DFT results

beta-MoSi2 (P6222), interstitial Pd / DD-RSH-CAM (remark: a lower state may be missing; this method missed its lab check) / single stable charge state of the dopant 0.00 e
B1 PbSe, lead-site cadmium / r2SCAN+rVV10 with HSE06 band edges (remark: this method missed its lab check) / single stable charge state of the dopant 0.00 e
tetragonal AlGaSb2 (No. 115), gallium-site boron, an ordered alloy / HSE06 hybrid DFT / single stable charge state of the dopant 0.00 e
cubic Al3GaP4 (No. 215), phosphorus-site arsenic, an ordered alloy / HSE06 hybrid DFT / single stable charge state of the dopant 0.00 e
tetragonal AlInP2 (No. 115), aluminum-site scandium / r2SCAN with HSE06 band edges / single stable charge state of the dopant 0.00 e
wurtzite InN (P63mc), Sc on In's site / r2SCAN with HSE06 band edges (remark: this method missed its lab check) / single stable charge state of the dopant 0.00 e
GaSb-I, gallium-site niobium / r2SCAN+rVV10 with HSE06 band edges / single stable charge state of the dopant 0.00 e
zinc-blende CdTe, tellurium-site selenium / r2SCAN+rVV10 with HSE06 band edges / single stable charge state of the dopant 0.00 e